Simulation summary

hybrid DFT (HSE06) predicts that a Zr atom (bonded to 5 O at 1.98 to 2.16 Å; 0.9 Å into the amorphous ZrO2 from the interface) in a stack of amorphous ZrO2 on amorphous SiO2 (remark: one small model of the interface) has an intrinsic-atomic-orbital (IAO) charge of Zr (ground state) of 1.66 e.